{"formula": "HZO", "sg": "Pc, no. 7", "case": "pair made of interstitial O and a substitutional W impurity at the Hf site, polar orthorhombic phase, Hf and Zr in alternate (001) planes, charge -2, spin 1, about C1 symmetry, nucleus: Hf with 7 O at 2.05 to 2.24 Å, 3.5 Å from the atom with the most spin", "xc": "r2SCAN on HSE06 geometries", "remark": "hardly checked against measurements for such a metal; the isotropic part lacks core polarization", "isotropic hyperfine coupling constant of ¹⁷⁷Hf [MHz]": 11.0, "axial part (A∥ − A_iso)/2 of the ¹⁷⁷Hf hyperfine tensor [MHz]": 0.39}
{"formula": "HfSiO4", "sg": "I41/amd", "case": "B on Si's site next to P on Si's site, charge +1, spin 1/2, about Cs symmetry, nucleus: Hf with 8 O at 2.06 to 2.32 Å, 2.32 Å from the atom with the most spin", "xc": "r2SCAN on HSE06 geometries", "remark": "the isotropic part lacks core polarization", "isotropic hyperfine coupling constant of ¹⁷⁷Hf [MHz]": -10.5, "axial part (A∥ − A_iso)/2 of the ¹⁷⁷Hf hyperfine tensor [MHz]": -0.68}
{"formula": "m-hafnium oxide", "case": "substitutional Ir impurity at the Hf site, charge -2, spin 1/2, about C1 symmetry, nucleus: Hf with 7 O at 2.04 to 2.30 Å, 3.59 Å from the atom with the most spin", "xc": "DD-PBE0 on HSE06 geometries", "remark": "hardly checked against measurements for such a metal; this charge is never the stable one; the isotropic part lacks core polarization", "isotropic hyperfine coupling constant of ¹⁷⁷Hf [MHz]": 19.0, "axial part (A∥ − A_iso)/2 of the ¹⁷⁷Hf hyperfine tensor [MHz]": 1.31}